Computed values

optB88-vdW//r2SCAN+rVV10 predicts that the reaction O-H* + MoCl5 → O-MoCl4* + HCl at a full inhibitor layer of 3-hexyne (bound by hexyne + H* → C6H11*; 2.7 per nm²), less one molecule per cell, on amorphous TiO2 with 4.1 OH per nm² (1.46 nm² cell) (remark: not checked against measurements; an unconfirmed saddle; its electronic state is in doubt; one patch of a glass that a learned potential made) has an apparent activation energy relative to the separated reactants of -0.36 eV, a reaction barrier from the adsorbed state of 1.00 eV and a change in transition-state energy on inhibition, inhibited minus uninhibited, most favourable site on each surface of 0.53 eV. HSE06-D3(BJ)//r2SCAN+rVV10 predicts that the reaction O-H* + MoO2Cl2 → O-MoO2Cl* + HCl at a full inhibitor layer of acetic acid (bound by AcOH + OH* → C2H3O2* + H2O; 3.4 per nm²), less one molecule per cell, on non-crystalline SiO2 with 4.1 surface OH groups per square nanometer (1.45 nm² cell) (remark: not checked against measurements; an unconfirmed saddle; one patch of a glass that a learned potential made; the slab has a lower form) has an apparent activation energy relative to the separated reactants of -0.05 eV and a reaction barrier from the adsorbed state of 0.81 eV. rev-vdW-DF2//r2SCAN+rVV10 gives the reaction WF6 → WF5* + F* at a full inhibitor layer of aniline (bound by aniline → C6H6N* + ½ H2; 4.5 per nm²) on clean TiN(100) (1.78 nm² cell) (remark: not checked against measurements; from a constrained structure, not a true saddle; the top may be a constrained point on the way into the layer) an apparent activation energy relative to the separated reactants of 1.13 eV and a change in transition-state energy on inhibition, inhibited minus uninhibited, most favourable site on each surface of 3.49 eV. r2SCAN+rVV10 predicts that the reaction HfCp(NMe2)3 → Hf(C5H5)(NMe2)2* + NMe2* (HfCp(NMe2)3 = (cyclopentadienyl)tris(dimethylamido)hafnium) at a full inhibitor layer of CF3COOH (bound by CF3COOH → C2O2F3* + ½ H2; 6.1 per nm²) on clean Cu(111) (1.48 nm² cell) (remark: not checked against measurements; a lower path may exist; from a constrained structure, not a true saddle; the inhibitors move aside, over an unknown barrier) has an apparent activation energy relative to the separated reactants of 4.70 eV and a change in transition-state energy on inhibition, inhibited minus uninhibited, most favourable site on each surface of 5.47 eV. HSE06-D3(BJ)//r2SCAN+rVV10 gives the reaction Mo(CO)6 → MoC6O6(NH2)* (in which the surface's Si-N bond parts, with what it took from the surface in brackets) at a full inhibitor layer of butanoic acid (bound by nPrCOOH + NH2* → C4H7O2* + NH3; 4.3 per nm²) on amorphous Si3N4 with surface densities of 4.3 NH2 and 4.3 NH per nm² (1.16 nm² cell) (remark: not checked against measurements; an unconfirmed saddle; its edge-sharing tetrahedra may be unusually reactive; one patch of a glass that a learned potential made; the slab has a lower form) an apparent activation energy relative to the separated reactants of 1.90 eV, a reaction barrier from the adsorbed state of 2.42 eV and a change in transition-state energy on inhibition, inhibited minus uninhibited, most favourable site on each surface of 1.02 eV. HSE06-D3(BJ)//r2SCAN+rVV10 gives the reaction O-H* + Ru(tmm)(CO)3 → O-Ru(CO)3(tmm·H)* (Ru(tmm)(CO)3 = tricarbonyl(trimethylenemethane)ruthenium) at a full inhibitor layer of butylphosphonic acid (bound by BuPO3H2 + OH* → PC4H10O3* + H2O; 3.3 per nm²), less one molecule per cell, on amorphous HfO2 with 6.7 OH per nm² (1.19 nm² cell) (remark: not checked against measurements; from a constrained structure, not a true saddle; one patch of a glass that a learned potential made; the true top may be higher) an apparent activation energy relative to the separated reactants of 0.34 eV, a reaction barrier from the adsorbed state of 1.19 eV and a change in transition-state energy on inhibition, inhibited minus uninhibited, most favourable site on each surface of -0.05 eV. r2SCAN on r2SCAN+rVV10 geometries gives the reaction Si-O + CH3OH → Si-OCH3 + H-O of one molecule with one Si-O bond in organosilicate glass (SiCOH) with CH3/Si = 2/3 (Si27C18O45H54 model) (at one 1.62 Å bond picked as typical, with the attacked Si bonded to 4 O, and the leaving O to 2 Si at an angle of 145° to the bond) (remark: barely checked against measurements; the glass is a bond-switching model; probably about 0.2 eV too low, to judge by coupled cluster on molecules) a transition state energy ETS (referenced to the free gas and pristine glass) of 1.64 eV and an activation barrier ΔE‡ referenced to the molecule's most stable precursor state at the bond of 1.88 eV. optB88-vdW//r2SCAN+rVV10 predicts that the reaction Hf(NMe2)4 → Hf(NMe2)3* + NMe2* (Hf(NMe2)4 = tetrakis(dimethylamido)hafnium) at a full inhibitor layer of iodoethane (bound by EtI → C2H4* + I* + ½ H2; 2.7 per nm²) on clean W(110) (1.48 nm² cell) (remark: not checked against measurements; from a constrained structure, not a true saddle; the inhibitors move aside, over an unknown barrier; the top may be a constrained point on the way into the layer) has an apparent activation energy relative to the separated reactants of -0.03 eV, a reaction barrier from the adsorbed state of 0.92 eV and a change in transition-state energy on inhibition, inhibited minus uninhibited, most favourable site on each surface of 2.94 eV. r2SCAN on r2SCAN+rVV10 geometries predicts that the reaction Si-CH3 + HCl → Si-Cl + CH4 of one molecule with one Si-CH3 bond in hydrogenated amorphous silicon carbide (a-SiC:H, 42 at.% H, Si40C44H60 cell) (at one 1.87 Å bond picked for a low transition state, with the attacked Si bonded to 1 H and 3 C, and the leaving C to 3 H and 1 Si at angles of 107°, 112° and 114° to the bond) (remark: barely checked against measurements; the glass is a bond-switching model; probably about 0.2 eV too low, to judge by coupled cluster on molecules) has a transition state energy ETS (referenced to the free gas and pristine glass) of 1.21 eV and an activation barrier ΔE‡ referenced to the molecule's most stable precursor state at the bond of 0.98 eV. r2SCAN+rVV10 gives the reaction MoCl5 → MoCl4* + Cl* at a full inhibitor layer of aniline (bound by aniline → C6H6N* + ½ H2; 1.9 per nm²) on clean Ru(0001) (1.57 nm² cell) (remark: not checked against measurements; an unconfirmed saddle; the inhibitors move aside, over an unknown barrier) an apparent activation energy relative to the separated reactants of -4.42 eV and a change in transition-state energy on inhibition, inhibited minus uninhibited, most favourable site on each surface of 1.40 eV. PBE0-D3(BJ) on r2SCAN+rVV10 geometries predicts that the reaction Si-C + HF → Si-F + H-C of one molecule with one Si-C bond in amorphous organosilica (SiCOH) with a quarter of its siloxane linkages replaced by Si-CH2-Si (represented by Si32C16O48H32) (at one 1.85 Å bond picked as typical, with the attacked Si bonded to 2 O and 2 C, and the leaving C to 2 H and 2 Si at angles of 105°, 109° and 118° to the bond) (remark: barely checked against measurements; the glass is a bond-switching model; probably about 0.2 eV too low, to judge by coupled cluster on molecules) has a transition state energy ETS (referenced to the free gas and pristine glass) of 1.68 eV and an activation barrier ΔE‡ referenced to the molecule's most stable precursor state at the bond of 2.13 eV. HSE06-D3(BJ)//r2SCAN+rVV10 gives the reaction O-H* + MoCl5 → O-MoCl4* + HCl at a full inhibitor layer of (dimethylamino)trimethylsilane (bound by SiMe3(NMe2) + H* → SiC3H9* + C2H7N; 2.7 per nm²), less one molecule per cell, on non-crystalline Al2O3 with 7.2 surface OH groups per square nanometer (1.11 nm² cell) (remark: not checked against measurements; one patch of a glass that a learned potential made; the slab has a lower form) an apparent activation energy relative to the separated reactants of -1.56 eV, a reaction barrier from the adsorbed state of 0.01 eV, a change in transition-state energy on inhibition, inhibited minus uninhibited, most favourable site on each surface of -0.11 eV, an E(adsorbed products) − E(separated reactants) of -2.25 eV and a ΔE, separated reactants → separated products of -1.78 eV. RPBE//r2SCAN+rVV10 predicts that the reaction NH3(g) → NH2* + H* (dissociative adsorption) at two neighbouring top atoms (bare Si and bare Si) on 4H-SiC(0001) with H on all other sites (0.98 nm² cell) (remark: r2SCAN+rVV10 missed its lab check on barriers; a spin crossing wasn't calculated; its electronic state is in doubt) has a TS energy vs. separated reactants of -1.11 eV. PBE0-D3(BJ) on r2SCAN+rVV10 geometries predicts that the reaction Si-O + HF → Si-F + H-O of one molecule with one Si-O bond in amorphous SiOCN with 11% H (modelled as Si40O40N18C10H14) (at one 1.63 Å bond picked for a low transition state, with the attacked Si bonded to 4 O, and the leaving O to 2 Si at an angle of 144° to the bond) (remark: barely checked against measurements; the glass is a bond-switching model; probably about 0.2 eV too low, to judge by coupled cluster on molecules) has a transition state energy ETS (referenced to the free gas and pristine glass) of 0.37 eV and an activation barrier ΔE‡ referenced to the molecule's most stable precursor state at the bond of 0.87 eV. r2SCAN on r2SCAN+rVV10 geometries gives the reaction P-O + NH3 → P-NH2 + H-O of one molecule with one P-O bond in borophosphosilicate glass with a 3:2:14 molar ratio of boron to phosphorus to silicon (model composition Si28B6P4O75) (at one 1.57 Å bond picked as typical, with the attacked P bonded to 4 O, and the leaving O to 1 P and 1 Si at an angle of 138° to the bond) (remark: barely checked against measurements; the glass is a bond-switching model; probably about 0.2 eV too low, to judge by coupled cluster on molecules; the highest of 2 saddles; the H passes by way of another atom; a higher saddle may lie on the way) a transition state energy ETS (referenced to the free gas and pristine glass) of 1.66 eV. r2SCAN on r2SCAN+rVV10 geometries gives the reaction Hf-O + H2 → Hf-H + H-O of one molecule with one Hf-O bond in HfSiO4 in non-crystalline form (at one 2.24 Å bond picked as typical, with the attacked Hf bonded to 6 O, and the leaving O to 1 Si and 2 Hf at angles of 104° and 127° to the bond) (remark: barely checked against measurements; a learned potential made the glass; probably about 0.2 eV too low, to judge by coupled cluster on molecules; the search is unsure in glasses with a metal; the attacked bond doesn't fully break) a transition state energy ETS (referenced to the free gas and pristine glass) of 2.21 eV and an activation barrier ΔE‡ referenced to the molecule's most stable precursor state at the bond of 2.17 eV. r2SCAN+rVV10 gives the reaction [C2H3O2]* + HfCl4 → Cl* + [C2H3O2]HfCl3* at a full inhibitor layer of acetic acid (bound by AcOH → C2H3O2* + ½ H2; 7.2 per nm²) on clean Pt(111) (1.67 nm² cell) (remark: not checked against measurements; an inhibitor lifts off the surface, over an unknown barrier; an unconfirmed saddle; includes a rearrangement of the surface) an apparent activation energy relative to the separated reactants of -0.55 eV. r2SCAN on r2SCAN+rVV10 geometries gives the reaction Si-Si + H2O → Si-OH + H-Si of one molecule with one Si-Si bond in hydrogenated amorphous silicon, with 10% H (modelled as H12Si108) (at one 2.43 Å bond picked for a low transition state and for a low product, with the attacked Si bonded to 4 Si, and the leaving Si to 4 Si at angles of 62°, 91° and 119° to the bond) (remark: barely checked against measurements; a learned potential made the glass; some cells of the glass have a lower form; probably about 0.2 eV too low, to judge by coupled cluster on molecules; the highest of 2 saddles) a transition state energy ETS (referenced to the free gas and pristine glass) of 0.88 eV. r2SCAN+rVV10 gives the reaction Si-CH3 + HCl → Si-Cl + CH4 of one molecule with one Si-CH3 bond in a-SiCN:H with 39 at.% H (modeled as Si36N22C28H54) (at one 1.87 Å bond picked as typical, with the attacked Si bonded to 1 H and 3 C, and the leaving C to 3 H and 1 Si at angles of 105°, 113° and 114° to the bond) (remark: barely checked against measurements; the glass is a bond-switching model; probably about 0.2 eV too low, to judge by coupled cluster on molecules; the highest of 2 saddles; a higher saddle may lie on the way) a transition state energy ETS (referenced to the free gas and pristine glass) of 0.99 eV and an activation barrier ΔE‡ referenced to the molecule's most stable precursor state at the bond of 1.60 eV. r2SCAN+rVV10 gives the reaction MoO2Br2 → MoO2Br* + Br* (with one of the surface's OH pulled off it and onto the Mo) on model native oxide of Cu: Cu2O(100), bridging OH coverage 5.6 per nm² (1.43 nm² cell) (remark: this method missed its lab check on barriers) an apparent activation energy relative to the separated reactants of -1.04 eV. optB88-vdW//r2SCAN+rVV10 gives the reaction O-H* + MoO2Cl2 → O-MoO2Cl* + HCl at a full inhibitor layer of trimethoxy(propyl)silane (bound by Si(nPr)(OMe)3 + H* → SiC5H13O2* + CH4O; 2.3 per nm²), less one molecule per cell, on hydroxylated monoclinic ZrO2(-111), with 4.5 bridging OH per nm² (1.33 nm² cell) (remark: not checked against measurements; an unconfirmed saddle) an apparent activation energy relative to the separated reactants of -1.90 eV, a reaction barrier from the adsorbed state of 0.44 eV and a change in transition-state energy on inhibition, inhibited minus uninhibited, most favourable site on each surface of -0.03 eV.